Simulation summary

tetragonal Pt5SnP (P4/mmm), neutral V_Sn defect, 28-atom supercell, referenced to the pure elements; PBEsol; formation energy: 1.52 eV
monoclinic Sn3Ge3Si (Cm), neutral H_i defect, 42-atom supercell, referenced to the pure elements; SevenNet-0 (machine-learned potential); formation energy: 0.25 eV
KCdSbCl6 (P312), neutral H interstitial, 27-atom cell, from the pure elements; optB88-vdW (remark: doubtful: it includes the strain energy of another functional's geometry); formation energy: 1.69 eV
Na8Cu5O10 (Cm), neutral Cu vacancy (site 2 of 3), 46-atom cell, from the pure elements; PBEsol; formation energy: 0.56 eV
Zr2AgZn6 (P6/mmm), neutral Zr vacancy, 27-atom cell, from the pure elements; r²SCAN; formation energy: 2.48 eV
monoclinic La2Mn2CGe2 (C2/m), neutral Mn_Ge defect, 28-atom supercell, referenced to the pure elements; PET-OMat-S (machine-learned potential); formation energy: 2.19 eV
trigonal Nb5MoC3N3 (P3m1), neutral C_N defect (site 1 of 3), 48-atom supercell, referenced to the pure elements; r²SCAN; formation energy: 1.70 eV
orthorhombic GaAl3N3P (Amm2), neutral Al_Ga defect, 64-atom supercell, referenced to the pure elements; PBEsol; formation energy: -1.03 eV